Simulation summary

With optB88-vdW//rev-vdW-DF2, we obtain for TiCl2* dissociation to TiCl* and Cl* on C54-phase TiSi2(131) with mixed Si/Ti termination (indexed with a < b < c) (remark: this method puts whole depositions too far uphill) a reaction energy relative to isolated adsorbed species, without coadsorbate interactions of 0.84 eV. Calculations on the reaction H2 → H* + H* on Cu2O(100) with 5.6 bridging OH/nm² (model of native copper oxide) (1.43 nm² surface unit cell) with HSE06-D3(BJ)//r²SCAN+rVV10 (remark: not checked against measurements) yield a ΔE_r for forming the adsorbed products from the non-interacting reactants of 0.04 eV.